DFT results

- hydrogenated amorphous carbon (a-C:H) with 36% H (modelled as C96H54), reaction C=C + HF → C(F)-CH of one molecule with one C=C bond, lowest found in a search over such bonds: rev-vdW-DF2 on r2SCAN+rVV10 geometries (remark: barely checked against measurements; the glass is a bond-switching model; probably about 0.2 eV too low, to judge by coupled cluster on molecules) relative TS energy ΔE_TS (w.r.t. the gas-phase reactant and guest-free glass) 0.55 eV
- MoOCl3(a) → MoOCl2(a) + Cl(a) on the Mo(321) facet: optB88-vdW//rev-vdW-DF2 (remark: the same calculation in rev-vdW-DF2 missed its lab check; it probably has a faster way to split; no saddle, as the path falls straight to the products) E_max(proposed path) − E(adsorbed reactant) 0.01 eV, E_a,app along the proposed path (gas-phase reactant as reference) -6.34 eV
- amorphous HfO2 with 6.7 OH/nm², reaction iPrOH → OiPr* + H* (by O-H scission; iPrOH = isopropanol), in-plane cell area 1.19 nm²: HSE06-D3(BJ)//r2SCAN+rVV10 (remark: r2SCAN+rVV10 missed its lab check on barriers; one patch of a glass that a learned potential made) surface reaction barrier starting from the adsorbed state 0.61 eV, energy of the transition state with respect to the separated reactants -0.64 eV
- atomic N adsorbed on Al-terminated γ-TiAl(110), slab cell with a surface area of 1.37 nm²: optB88-vdW//rev-vdW-DF2 (remark: not checked against measurements) E_f per adsorbate at 0.7 nm⁻² (average, referenced to N2(g)) -2.17 eV, E_f per adsorbate at 2.2 nm⁻² (average, referenced to N2(g)) -2.17 eV